First-principles data

[DFT (r2SCAN)] cubic Mg4P6N12Se [I-43m, no. 217]: mean vibrational wavenumber of the Mg sublattice = 305 1/cm, mean vibrational wavenumber of the P sublattice = 592 1/cm, mean vibrational wavenumber of the N sublattice = 671 1/cm, mean vibrational wavenumber of the Se sublattice = 144 1/cm
[DFT (r2SCAN)] V3Zn2N [P4132]: mean vibrational wavenumber of the V sublattice = 261 1/cm, mean vibrational wavenumber of the Zn sublattice = 200 1/cm, mean vibrational wavenumber of the N sublattice = 555 1/cm
[DFT (r2SCAN)] cubic AgAlCr4Se8 [F-43m, no. 216]: mean vibrational wavenumber of the Ag sublattice = 99 1/cm, mean vibrational wavenumber of the Al sublattice = 281 1/cm, mean vibrational wavenumber of the Cr sublattice = 222 1/cm, mean vibrational wavenumber of the Se sublattice = 159 1/cm
[r2SCAN+rVV10] tetragonal Na2MnGe2Se6 [I4/mcm, no. 140]: mean vibrational wavenumber of the Na sublattice = 115 1/cm, mean vibrational wavenumber of the Mn sublattice = 156 1/cm, mean vibrational wavenumber of the Ge sublattice = 202 1/cm, mean vibrational wavenumber of the Se sublattice = 135 1/cm
[DFT (r2SCAN)] monoclinic Na2Cu2ZrS4 [C2/m, no. 12]: mean phonon frequency = 179 1/cm, Debye temperature from the mean lattice vibrational frequency = 344 K, largest frequency gap in the phonon band structure = 0 1/cm, zero-point energy = 33.3 meV atom⁻¹, specific isochoric heat capacity cv at T = 298 K = 0.532 J g⁻¹ K⁻¹
[r2SCAN+rVV10] tetragonal BaLa2S4 [I-42d, no. 122]: mean vibrational wavenumber of the Ba sublattice = 106 1/cm, mean vibrational wavenumber of the La sublattice = 106 1/cm, mean vibrational wavenumber of the S sublattice = 208 1/cm
[r2SCAN+rVV10] orthorhombic Tl4PbI6 [Pbam, no. 55]: mean vibrational wavenumber of the Tl sublattice = 39 1/cm, mean vibrational wavenumber of the Pb sublattice = 59 1/cm, mean vibrational wavenumber of the I sublattice = 63 1/cm
[r2SCAN+U] rhombohedral NaNiAsO4 [R-3, no. 148]: mean vibrational wavenumber of the Na sublattice = 143 1/cm, mean vibrational wavenumber of the Ni sublattice = 229 1/cm, mean vibrational wavenumber of the As sublattice = 331 1/cm, mean vibrational wavenumber of the O sublattice = 457 1/cm